Simulation summary

Q: What does HSE06 on r2SCAN geometries give for an O atom (bonded to 1 In and 3 Ga; 2.57 Å from the defect) at interstitial H (charge -1; as a hydroxyl; nearest metals Ga at 2.3 Å, Ga at 2.4 Å, Ga at 2.6 Å, Ga at 2.7 Å and Ga at 2.8 Å) in amorphous In-Ga-Zn oxide (In:Ga:Zn = 1:4:1) (remark: such values missed their lab check; a learned potential made the glass; metals trap two of the electrons, and in HSE06 such forms are almost never as stable as charge +1; includes a lasting rearrangement of the glass)?
A: The ¹⁷O C_Q is -3.74 MHz.

Task: estimate the HSE06 result for O interstitial near the interfaces of Hf0.5Zr0.5O2 on SiO2 on Si(001) (0.2 Å into the amorphous SiO2 from interface 3, the second interface of SiO2 with Hf0.5Zr0.5O2, bonded to 1 Hf + 2 Si at charge -2, Fermi level at the VBM of Si, against O2 molecules) (remark: one site in one model; not checked against measurements).
Answer: formation energy of the defect with charge q = -2 -1.60 eV

Q: What does rev-vdW-DF2 give for the band of the antisymmetric deformation of GeH3 bonded to Si (4 modes per cell) at the reacting site after the step Ge2H6(g) → GeH3* + GeH3* (at an adatom and the nearest rest atom (bare Si and bare Si)) on bare Si(111)-2×2 with adatoms (1.5 nm² per periodic cell) (remark: not checked against measurements; the product may have lower forms)?
A: The surface-normal component of the infrared intensity per cell is 0.2 km/mol.

Q: What does r2SCAN+rVV10//rev-vdW-DF2 give for the reaction CO2* → CO* + O* on Ni-terminated δ-Ni2Si(100) (axes b < a < c) precovered with 5.7 CO per nm² (slab cell with a surface area of 1.05 nm²) (remark: the same calculation in rev-vdW-DF2 missed its lab check on clean surfaces' barriers; the layer rearranges into a higher form than its reference, and a lower one may exist; it binds differently on the clean surface)?
A: The E_TS(covered) − E_TS(clean), both relative to the gas phase is 0.33 eV.

Q: What does r²SCAN give for an excess Ir atom dissolved in P-doped SiO2 glass with P:Si of 1:8 (charge state +2, E_F at midgap, averaged over the lowest-energy site of each cell) (remark: not checked against measurements; the glass is a bond-switching model)?
A: The solution energy with bulk iridium as the reference state is 6.87 eV and the solution energy relative to a free Ir atom is -0.24 eV.

Q: What does DD-PBE0 on HSE06 geometries give for In on Ga's site next to Mn on Ga's site in wurtzite GaN (P63mc) (charge +2, spin 1, about C1 symmetry, nucleus: Ga with 4 N at 1.92 to 2.04 Å, 3.19 Å from the atom with the most spin)?
A: The ⁶⁹Ga nuclear quadrupole coupling eQV_zz/h is 29.0 MHz and the integrated spin magnetization in the atom's Voronoi volume is 0.008 electrons.

Task: estimate the r²SCAN result for a Ga atom (neighbours O at 1.82, 1.87 and 1.89 Å; H at 1.61 Å; nearest metal Ga at 2.75 Å; 1.61 Å from the defect) at an O vacancy holding one H (charge +1; as H on metal; the missing O was bonded to 1 Ga and 3 Zn; nearest metals Ga at 1.8 Å, Zn at 2.1 Å, Zn at 2.6 Å, Zn at 2.8 Å and Ga at 3.2 Å) in a-Ga-Zn-O (cation ratio Ga:Zn = 1:5) (remark: such values missed their lab check; a learned potential made the glass).
Answer: NQCC C_Q for Ga-71 18.2 MHz and EFG asymmetry parameter η 0.20

Task: estimate the RPBE-D3(0) on r2SCAN+rVV10 geometries result for one H2 molecule on free-standing monolayer 1H-MoS2 with two neighbouring S vacancies in the upper face (in a dissociated chemisorbed configuration) (remark: one such state, which may not be the lowest).
Answer: total spin magnetic moment 2 Bohr magnetons

Task: estimate the HSE06 on r2SCAN geometries result for an In atom (bonded to 6 O; 3.39 Å from the defect) at an O vacancy (charge +2; the missing O was bonded to 2 In and 2 Zn; nearest metals In at 2.1 Å, Zn at 2.2 Å, In at 2.6 Å, Zn at 2.8 Å and In at 3.4 Å) in amorphous multicomponent oxide with In, Ga and Zn cations in a mole ratio of 5:1:3 (remark: such values missed their lab check, which had only other elements; a learned potential made the glass).
Answer: nuclear quadrupole interaction constant C_Q(¹¹⁵In) -194 MHz

Task: estimate the HSE06 result for interstitial O near the interface of amorphous HfO2 on amorphous In2O3 (1.1 Å into the amorphous In2O3 from interface 2, bonded to 2 In + 1 O at charge +2, bonded to 1 Hf + 3 In at charge -2) (remark: one site in one model; includes a wider rearrangement of the stack; the defect moves or rebonds away from this site; not converged with the cell's size; its depth differs with its charge; this method missed its lab check).
Answer: effective U for charge state +1 -1.73 eV and effective U for charge state 0 1.72 eV

Task: estimate the r²SCAN result for interstitial Mn in hexagonal La2O3 (P-3m1) (remark: a lower state may be missing).
Answer: unpaired-spin count for q = -2 1, Mn local moment for q = +5 (PAW sphere) 2.78 Bohr magnetons, Mn local moment for q = +4 (PAW sphere) 2.73 Bohr magnetons, Mn local moment for q = +3 (PAW sphere) 3.56 Bohr magnetons, Mn local moment for q = +2 (PAW sphere) 4.28 Bohr magnetons and Mn local moment for q = +1 (PAW sphere) 3.53 Bohr magnetons

Q: What does r2SCAN ΔSCF on r2SCAN+rVV10 geometries give for an Al atom (in C2H6Al; bonded to 2 C, and to 3 Ag of the surface) of the adsorbed product of the step AlMe3 → AlMe2* + Me* on pristine Ag(111) (at a coverage of 0.87/nm²) (remark: its lab check passed, but had no case like this; its calibration, in a metal, may not carry over; the product may have lower forms)?
A: The E_B(Al 2p3/2) (E_F = 0, calibrated to one experimental line) is 72.75 eV.

Task: estimate the r2SCAN+rVV10 result for the band of the symmetric Si-C stretch of CH3 bonded to Si (one mode per cell) on amorphous SiO2 with 4.1 Si-CH3 per nm² (1.5 nm² cell) (remark: one small patch, and a learned potential made the glass; less sure, as it couples to atoms that were held).
Answer: band composition (share of the assigned motion) 70 %

Task: estimate the RPBE on r2SCAN geometries result for one impact of a neutral 25 eV Ar atom on bare amorphous InGaZnO4 (incident along the normal, on a line that passes 0.86 Å from O 2.0 Å below the top and 1.02 Å from Zn 2.0 Å below the top, slab at 0 K, at the moment of the greatest force on the projectile) (remark: not checked against measurements; one trajectory, not a mean; a learned potential made the glass).
Answer: P.E. w.r.t. the resting slab and a non-interacting projectile 15.00 eV

Q: What does PBEsol at r2SCAN's lattice give for Ta_{Hf}–H_{i} in HfO2 (Pca2_1) (charge state 0, C1 symmetry)?
A: The bond length r(H–Ta) in the defect centre is 1.796 Å.

Q: What does ωB97X-D3(BJ) give for the reactant complex of the gas-phase ligand exchange ScCl3 + GeH4 → ScHCl2 + GeH3Cl (singlet)?
A: The Ge–Cl distance (bond formed in the reaction) is 3.64 Å and the bond order (Mayer) of the Ge–Cl bond formed on going from reactants to products is 0.00.

Q: What does binary-encounter-Bethe (BEB) theory on G0W0 levels//ωB97X-D3(BJ) give for gaseous PH2 (name: phosphorus dihydride) (remark: not checked against measurements)?
A: The total cross section for ionization by electron impact at 70 eV is 4.70 Å², the total cross section for ionization by electron impact at 100 eV is 4.32 Å², the total cross section for ionization by electron impact at 200 eV is 3.15 Å², the total cross section for ionization by electron impact at 500 eV is 1.73 Å² and the total cross section for ionization by electron impact at 1000 eV is 1.02 Å².

Q: What does r2SCAN+rVV10 give for the band of the Si-P stretch of PH2 bonded to Si (mixed with the motion of the slab's own bonds; one mode per cell) at the reacting site after the step PH3(g) → PH2* + H* (at the two atoms of one dimer (bare Si and bare Si)) on clean Si0.75Ge0.25(001)-2×1 (2.4 nm² cell) (remark: the product may have lower forms)?
A: The harmonic normal-mode frequency is 466 cm-1.

Task: estimate the HSE06 on r2SCAN geometries result for an O atom (bonded to 1 In and 3 Zn; 2.92 Å from the defect) at an O vacancy holding two H (charge 0; as two H on metals; the missing O was bonded to 2 In, 1 Ga and 1 Zn; nearest metals Zn at 2.1 Å, In at 2.2 Å, Ga at 2.3 Å, In at 2.4 Å and In at 3.3 Å) in amorphous multicomponent oxide with In, Ga and Zn cations in a mole ratio of 1:2:1 (remark: such values missed their lab check; a learned potential made the glass).
Answer: ¹⁷O C_Q -2.00 MHz

Q: What does B2GP-PLYP-D3(BJ)//ωB97X-D3(BJ) give for the gas-phase dissociation CrO2(OH)(OiPr) → CrO2(OH) + OiPr (remark: not checked against measurements; the double hybrid and the other functionals disagree; spin-contaminated)?
A: The D_0 is 6.07 eV.

Q: What does transition-state theory on RPBE with r2SCAN+rVV10's prefactor give for a lone Cu adatom on an Ir-doped Cu(100) surface (1/4 of top-layer sites substituted) (remark: not checked against measurements; the adatom is partly embedded, or the surface buckles under it; probably depends on the cell's size; the added element's arrangement is assumed; the prefactor is assumed, and may be tenfold off)?
A: The per-path rate constant for adatom exchange with a surface atom at 25 °C is 3.6e+06 s⁻¹, the per-path rate constant for adatom exchange with a surface atom at 100 °C is 5.8e+07 s⁻¹, the per-path rate constant for adatom exchange with a surface atom at 250 °C is 1.4e+09 s⁻¹ and the per-path rate constant for adatom exchange with a surface atom at 400 °C is 8.2e+09 s⁻¹.

Task: estimate the PW6B95-D3(BJ)//ωB97X-D3(BJ) result for the precursor complex for the gas-phase WOF4 + SiHCl → WO(SiHClF)F3 insertion (multiplicity = 1) (remark: not checked against measurements).
Answer: enthalpy minus the summed enthalpies of the isolated reactants, all at 298 K -69.1 kJ mol⁻¹

Task: estimate the r2SCAN on r2SCAN+rVV10 geometries result for a surface Ti atom (bonded to 5 O, and to N of the adsorbate; 1.5 Å below the adsorbate-free surface's top heavy atom) beside intact adsorbed NEt3 on anatase TiO2(001) hydroxylated to 4.7 terminal OH groups/nm² (at a coverage of 0.78/nm²) (remark: the real surface's full reconstruction is left out; at best metastable, as a reacted form is lower).
Answer: Bader effective charge of titanium in the ground state 2.31 e and Bader charge of Ti with the core hole (hole charge included) 2.09 e

Q: What does HSE06 ΔSCF on r2SCAN+rVV10 geometries give for a C atom (in C3H9Si; bonded to 3 H and Si; C-Si 1.85 Å) of reacted SiMe3Cl (split into C3H9Si (on O) and Cl (on Y)) on fluorinated bixbyite Y2O3(111), with 3.1 bridging F per nm² (coverage 0.52 per nm²) (remark: not checked against measurements; other products may be lower)?
A: The core-level shift (CLS) of C 1s relative to the C atom with 3 H and one Si as nearest neighbors in the free Me3SiCl molecule is -1.16 eV.